Compound  Symmetry  System  Functional  Remark  Formation energy [eV per atom]  lab value
TaSiC₂  P4̄m2  -  PBEsol  -  0.2  -
Sr₂ScRuO₆  C2/m  -  r2SCAN  -  -2.8  -
NbMo₃C₄  Fmm2  -  PBEsol  -  -0.2  -
Sc₄ZnAuAg₆  I4mm  -  r²SCAN+rVV10+SOC  -  -0.4  -
SrO4  P2/m  -  rev-vdW-DF2  -  -1.2  -
SrNiPt3S5O3  Cm  -  r2SCAN  -  -0.8  -
α-tantalum hemicarbide  -  -  RPA@r²SCAN  -  -0.7  formation enthalpy = -210 kJ/mol, or -0.72 eV/atom (298.15 K)
B₄P₃Bi  I4̄2m  -  HSE06  -  -0.1  -
Si₂CO₆  C222  -  r2SCAN  -  -2.3  -
C18H12As4  P-1  -  r²SCAN+D3(BJ)  doubtful: the cells may differ in a second way, such as a distortion that only some of them made, so their differences needn't come from the stated change  0.2  -
TiZnGa  P6₃/mmc  -  HSE06  -  -0.4  -
Sb₂Ga₂Se₃Te₃  P2/m  -  HSE06+D3(BJ)  doubtful: it includes the strain energy of another functional's geometry  -0.2  -
Ba₃SiI₂  Immm  -  r²SCAN+D3(BJ)  doubtful: it includes the strain energy of another functional's geometry  -1.5  -
Ba₅Ga₅Cd  P6̄m2  -  AM05  doubtful: it includes the strain energy of another functional's geometry  -0.4  -
TiVB₂  P2₁/c  -  OFR2  doubtful: it includes the strain energy of another functional's geometry  -0.9  -
Ag₂SiSe₃  Cmc2₁  -  SevenNet-0 (machine-learned potential)  -  -0.3  -
In5GaSb6  C222  -  WC  doubtful: it includes the strain energy of another functional's geometry  -0.1  -
Co2PdFe9  P4/mmm  -  AM05  doubtful: it includes the strain energy of another functional's geometry  0.0  -
Nb₂Mn₃Mo  R3̄m  -  SevenNet-0 (machine-learned potential)  -  -0.1  -
Co₅Ni  Cmmm  -  LDA  doubtful: it includes the strain energy of another functional's geometry  0.1  -
SrTaO₃  I4/mcm  -  HSE06  doubtful: it includes the strain energy of another functional's geometry  -2.9  -
CdMg₂ZnS₄  P3m1  P3m1 configuration, 30% heteroatomic pairs  HSE06  -  -1.2  -
AgCu₂GaTe₄  I4̄2m  -  PBEsol  -  -0.1  -
MoRu₅  Cmmm  -  SOGGA  doubtful: it includes the strain energy of another functional's geometry  0.1  -
K2TeCl4Br2  I4/mmm  -  HSE06  -  -1.2  -
PtAu₅  C2/m  -  PBEsol  -  0.0  -
MnPt₄Cd₃  Pmmm  -  PBEsol  -  -0.3  -
WSSe  P3m1  P3m1 configuration, 33% heteroatomic pairs  LDA  doubtful: it includes the strain energy of another functional's geometry  -0.8  -
zinc metagermanate  P2₁/m  -  optB88-vdW  doubtful: it includes the strain energy of another functional's geometry  -1.6  -
URhGa5  P4/mmm  -  LDA  -  -0.4  -
Ti₃Cu₅  Cmmm  -  r2SCAN  doubtful: it includes the strain energy of another functional's geometry  0.0  -
CdCuZn₂O₄  P2/m  -  PBEsol  -  -1.0  -